Calculated properties

## LiNbWO6 in R3
HSE06 results
static dielectric constant κ: 34.0